Calculations on ScTiO (P4/nmm) with MACE-MPA-0 (machine-learned potential) yield a shear modulus (Hill average) of 59.66 GPa, a Young's modulus (Hill average) of 153.7 GPa, an elastic constant C11 of 217.2 GPa, an elastic constant C12 of 80.90 GPa, an elastic constant C13 of 86.89 GPa and an elastic constant C33 of 156.1 GPa.
With PET-OMat-S (machine-learned potential), we obtain for InAl2P2N (I-4m2) an elastic constant C44 of 51.66 GPa, a Poisson's ratio (Hill average) of 0.294, a Vickers hardness (empirical estimate) of 6.607 GPa, a longitudinal speed of sound in a polycrystal of 6.345 km/s, a transverse speed of sound in a polycrystal of 3.428 km/s and an elastic Debye temperature of 433.1 K.
With BEEF-vdW, we obtain for AuPS2 (Pm) a shear modulus (Hill average) of 10.76 GPa, a Young's modulus (Hill average) of 26.73 GPa and a Poisson's ratio (Hill average) of 0.242.
With PET-MAD-S 1.6 (machine-learned potential), we obtain for tetragonal yttrium platinum germanide YPt3Ge (P4mm, tetragonal) a lowest optical phonon at the zone centre (negative if imaginary) of 67.28 cm⁻¹.
With DFT-HSE06, we obtain for tetragonal indium niobium oxide InNbO3 (P4mm, tetragonal) a density of 5.122 g/cm³, a mean distance to the nearest neighbour of 2.034 Å, a lattice constant a of 3.808 Å, a lattice constant c of 5.717 Å and a mean distance from the In site to its 8 nearest neighbours of 2.893 Å.
Calculations on tetragonal HfCr5Ga2 intermetallic (P-4m2, tetragonal) with PET-OMat-S (machine-learned potential) yield a lowest optical phonon at the zone centre (negative if imaginary) of 112.9 cm⁻¹.
With DFT-r2SCAN, we obtain for orthorhombic Ti2V2CN3 (Cmmm, orthorhombic) an electron-phonon coupling constant λ of 0.739 and an electrons' mean free path at 300 K of 2.622 nm.
Calculations on tetragonal Fe7Ga intermetallic (I4/mmm, tetragonal) with AM05 yield a net moment of 2.1 μB per atom.